Computed values

Na3Mg2NpSe6 (space group C2/m, no. 12) by r²SCAN => closest Np–Se contact distance 2.76 Å, closest Mg–Se contact distance 2.77 Å, closest Na–Se contact distance 2.99 Å
K6AlSb3 (space group P21/m) by r²SCAN+rVV10 => number of 3p electrons per potassium atom in filled states 6.0, K 3p-band center vs. VBM (occupied states) -15.07 eV, number of 3p electrons per aluminum atom in filled states 2.1, number of 5s electrons per antimony atom in filled states 1.7, Sb 5s-band center vs. VBM (occupied states) -8.34 eV, number of 5p electrons per antimony atom in filled states 4.5